crystal, symmetry, case, method, result
Zr5Fe4Rh, P4/mmm, "(110) surface, 4.5 Å film", DFT-PBEsol, density of states within about 0.2 eV of the Fermi level 1.189 states/eV per atom; spin polarisation near the Fermi level -38.62 %; largest spin moment on one atom 1.655 μB
Pt2Cu, P3m1, "Ag substituting for Cu (Ag_Cu) (next to 3 Cu and 9 Pt), on 1 of 12 sublattice sites", DFT-PBEsol, substitution energy 0.33 eV
Mg2RuH6, Fm-3m, "(111) surface plane, slab thickness = 7.6 Å", DFT-HSE06, electron affinity 1.67 eV
Nb2WMo2S10, Cm, "sheet, 1 layer", r²SCAN+D3(BJ), work function 6.04 eV